DFT results

Calculations on a (101)-oriented surface of Co2Pt3Cu in P4/mmm, tetragonal (7.8 Å film) with hybrid DFT (HSE06) yield a computed band gap of 0.00 eV.
Calculations on a 2D form of hafnium(IV) sulfide in R-3m, rhombohedral (1 layer) with evGW0@PBEsol yield a computed band gap of 2.85 eV. When bulk HfS2 (P-3m1) is measured, the band gap is 1.96 eV (indirect).